Calculated properties

At the the study of doping limits (r2SCAN+rVV10, against HSE06's band edges) level, ScAgBaTe3 (Cmcm, no. 63) shows a p-type doping limit above the VBM of -0.48 eV and an n-type dopability limit below the conduction-band minimum (CBM) of 0.58 eV.

At the the study of doping limits (r2SCAN+rVV10, against HSE06's band edges) level, MoWTeSe3 (P3m1, no. 156) shows a p-type doping limit above the VBM of -1.23 eV and an n-type dopability limit below the conduction-band minimum (CBM) of -1.16 eV.

According to the study of doping limits (r2SCAN+rVV10, against HSE06's band edges), Ga3SeS2 (Cmcm) has a p-type doping limit above the VBM of -0.38 eV.

According to the study of doping limits (r2SCAN, against HSE06's band edges), Nd2Se3 (Pnma, no. 62) has a p-type doping limit above the VBM of -0.08 eV and an n-type dopability limit below the conduction-band minimum (CBM) of -1.29 eV.

According to the study of doping limits (r2SCAN+rVV10, against HSE06's band edges), AlGa4N5 (I-4m2, no. 119) has a p-type doping limit above the VBM of 0.16 eV and an n-type dopability limit below the conduction-band minimum (CBM) of -1.19 eV.

At the the study of doping limits (r2SCAN, against HSE06's band edges) level, W2ScCuO8 (C2/c, no. 15) shows a p-type doping limit above the VBM of 0.11 eV and an n-type dopability limit below the conduction-band minimum (CBM) of 1.14 eV.

At the the study of doping limits (r2SCAN, against HSE06's band edges) level, Sn2ZrO6 (Pnnm, no. 58) shows a p-type doping limit above the VBM of 0.87 eV and an n-type dopability limit below the conduction-band minimum (CBM) of -1.11 eV.

At the the study of doping limits (r2SCAN, against HSE06's band edges) level, CuK2As (Cmcm, no. 63) shows a p-type doping limit above the VBM of -0.89 eV and an n-type dopability limit below the conduction-band minimum (CBM) of 0.22 eV.

At the the study of doping limits (r2SCAN, against HSE06's band edges) level, Ca2OSe (Pmmn, no. 59) shows a p-type doping limit above the VBM of -0.49 eV and an n-type dopability limit below the conduction-band minimum (CBM) of -0.81 eV.

At the the study of doping limits (r2SCAN, against HSE06's band edges) level, BaSrTeSe (R3m) shows a p-type doping limit above the VBM of -0.29 eV, an n-type dopability limit below the conduction-band minimum (CBM) of -1.35 eV and a higher of the two doping limits, each measured into the gap from its band edge of -0.29 eV.

At the the study of doping limits (r2SCAN+rVV10, against HSE06's band edges) level, distorted perovskite HfCaS3 shows a p-type doping limit above the VBM of 0.05 eV and an n-type dopability limit below the conduction-band minimum (CBM) of -0.67 eV.

According to the study of doping limits (r2SCAN+rVV10, against HSE06's band edges), Mg4CaTe5 (R-3m, no. 166) has a p-type doping limit above the VBM of -0.09 eV and an n-type dopability limit below the conduction-band minimum (CBM) of -0.57 eV.

According to the study of doping limits (r2SCAN+rVV10, against HSE06's band edges), Na4P2Se6 (P-1, no. 2) has a p-type doping limit above the VBM of 0.92 eV, an n-type dopability limit below the conduction-band minimum (CBM) of 0.82 eV and a minimum of the electron and hole doping limits of 0.82 eV.

At the the study of doping limits (r2SCAN, against HSE06's band edges) level, LiNbO3-type SnZnO3 (R3c, no. 161) shows a p-type doping limit above the VBM of 1.83 eV and an n-type dopability limit below the conduction-band minimum (CBM) of -0.84 eV.

According to the study of doping limits (r2SCAN+rVV10, against HSE06's band edges), hexagonal GaTe has a p-type doping limit above the VBM of -1.15 eV.

At the the study of doping limits (r2SCAN, against HSE06's band edges) level, Mg6GeO8 (Fm-3m, no. 225) shows a p-type doping limit above the VBM of 2.12 eV and an n-type dopability limit below the conduction-band minimum (CBM) of 1.33 eV.

According to the study of doping limits (r2SCAN, against HSE06's band edges), Ge2Si11 (Pnma, no. 62) has a p-type doping limit above the VBM of -0.98 eV and an n-type dopability limit below the conduction-band minimum (CBM) of -0.67 eV.

According to the study of doping limits (r2SCAN+rVV10, against HSE06's band edges), Sn2SrSe5 (Pbam, no. 55) has a p-type doping limit above the VBM of 0.58 eV.

At the the study of doping limits (r2SCAN, against HSE06's band edges) level, AlSc2Cu3O6 (P6_322, no. 182) shows a p-type doping limit above the VBM of -0.88 eV and an n-type dopability limit below the conduction-band minimum (CBM) of 2.24 eV.

At the the study of doping limits (r2SCAN, against HSE06's band edges) level, Mo3Zn2O8 (P6_3mc, no. 186) shows a p-type doping limit above the VBM of 0.73 eV and an n-type dopability limit below the conduction-band minimum (CBM) of -0.08 eV.

According to the study of doping limits (r2SCAN, against HSE06's band edges), brownmillerite In2Sr2O5 has a p-type doping limit above the VBM of 0.20 eV and an n-type dopability limit below the conduction-band minimum (CBM) of -0.47 eV.

According to the study of doping limits (r2SCAN, against HSE06's band edges), Al4MgSiAs6 (I-42d, no. 122) has a p-type doping limit above the VBM of 0.86 eV, an n-type dopability limit below the conduction-band minimum (CBM) of 0.72 eV and a minimum of the electron and hole doping limits of 0.72 eV.

At the the study of doping limits (r2SCAN, against HSE06's band edges) level, chalcopyrite ZnSiP2 shows a p-type doping limit above the VBM of -0.07 eV and an n-type dopability limit below the conduction-band minimum (CBM) of -0.07 eV.

According to the study of doping limits (r2SCAN, against HSE06's band edges), Ti3Au4O8 (R-3m, no. 166) has a p-type doping limit above the VBM of -0.15 eV and an n-type dopability limit below the conduction-band minimum (CBM) of 1.86 eV.